Computed values

clean Ru(0001) vs. amorphous HfO2 with 6.7 OH/nm², initial uptake of MoO2Cl2 after the inhibitor acetylacetone (enol) (100 Pa; a layer with a one-molecule gap in each cell wherever it stays), precursor pressure of 10 Pa
functional: transition-state theory on r2SCAN+rVV10 (no better than guessing on published processes)
remark: this method missed its lab check on sticking probabilities; first steps on ideal surfaces, not a film's selectivity; one patch of a glass that a learned potential made; this approach missed its lab check on selectivity; uptake on HfO2 is rough; uptake on Ru(0001) may be too high
orders of magnitude by which uptake on Ru(0001) is faster than on HfO2 at 250 °C: 0.0
orders of magnitude by which uptake on Ru(0001) is faster than on HfO2 at 400 °C: 0.1